Calculated properties

MgGa2Ge2 [P-3m1] | r2SCAN+rVV10 | magnetization M: 0.00 Bohr magnetons per atom
LiCaPdAgSb2 [R3m] | PBEsol | crystal density: 6.23 g/cm3 | ΔE vs. competing phases: 131 meV atom⁻¹ | DOS at E_F: 0.59 per eV per atom
TiVO3 [R-3], temperature: 300 | Boltzmann equation in r2SCAN | mean relative phonon linewidth at 300 K (BTE, r2SCAN): 1.30 % | off-diagonal fraction κ_OD/κ_L at 300 K (BTE, r2SCAN): 2.24 %
Sc2GaSi [Amm2], spin-orbit: if heavy | phonons alone in r2SCAN, at 300 K | r2SCAN electron-phonon resistivity at 300 K, SOC-corrected where applicable: 25.82 μΩ cm | electron mean free path λ at 300 K (r2SCAN, with any SOC correction): 6.4 nm
BiGeTe3 [R-3] | HSE06 | E_form: -0.20 eV/atom
BaCu4Te2 [Cmmm], (111) facet | PBEsol | workfunction: 3.39 eV
HfTiCrC3 [P-6m2] | r2SCAN | crystal density: 8.48 g/cm3 | cohesive energy: 6.82 eV/atom | DOS at E_F: 0.221 per eV per atom
K2Li4Lu4O9 [C2/m] | HSE06 (remark: without LO-TO splitting) | highest phonon wavenumber at q = 0 (without LO–TO splitting): 692 1/cm
garnet-type Li3Sm3Te2O12 | r2SCANh (remark: 4f levels left out) | calculated direct band gap: 5.24 eV
2H-CuScO2 [P63/mmc], temperature: 300 | HSE06 | component of the lattice thermal conductivity tensor along c at 300 K (DFT-HSE06, BTE): 49.41 W/mK
Li2YScGe2 [P-4m2] | r2SCAN | E_form: -0.48 eV/atom
AgMg2AlS4 [I-42m] | the Bethe-Salpeter equation (on r2SCAN's bands, from G0W0's gap) | calculated optical gap (first bright exciton, based on the G₀W₀ band gap): 4.12 eV
MgGa2GeN4 [I-42m] | r2SCAN | E_form: -0.67 eV/atom
Nb2CoB2 [Immm] | r2SCAN | maximum on-site magnetic moment: 0.80 Bohr magnetons | J_s: 0.00 T | absolute spin polarisation at the Fermi level: 0.00 % | energy of the lowest non-ferromagnetic order relative to the ferromagnetic state: -19.3 meV per magnetic atom
CdZnSb4 [F222] | r2SCAN+rVV10 | E_form: -0.01 eV/atom
NiAs-type IrSb | r2SCAN | rms Fermi velocity: 8.62 10⁵ m/s | plasma energy along the a direction: 6.83 eV | plasma energy along the b direction: 6.83 eV | ħω_p,c: 6.29 eV